DFT results

crystal  symmetry  theory  remark  mixing energy relative to Ge<sub>2</sub>SbGaTe<sub>5</sub> and Ge<sub>2</sub>SbGaSe<sub>5</sub> in the P3m1 structure [meV/atom]
Ge<sub>2</sub>SbGaTeSe<sub>4</sub>  #156  DFT-LDA  doubtful: it includes the strain energy of another functional's geometry  14.18